First-principles data

Task: estimate the RPBE//rev-vdW-DF2 result for Co(CO)(NO) adsorbed on the Co (0001) facet (remark: the same calculation in rev-vdW-DF2 missed its lab check; a ligand is bound by another atom than usual).
Answer: energy of formation from Co(s), CH4(g), H2O(g), NH3(g) and H2(g) 4.80 eV